First-principles data

Compound, Case, Method, Remark, Result
c-CH2CH2CHCHCH/Cu(111), -, rev-vdW-DF2, -, shortest bond from adsorbate C to surface Cu 2.09 Å; longest C-C bond length within the adsorbate 1.55 Å
adsorbed CF2 on clean Cu2O(111), "coverage 0.81 per nm², intact", r2SCAN+rVV10, "at best metastable, as a reacted form is lower in r2SCAN+rVV10", shortest bond from adsorbate C to surface Cu 1.88 Å; largest change in C-F bond length on adsorption 0.031 Å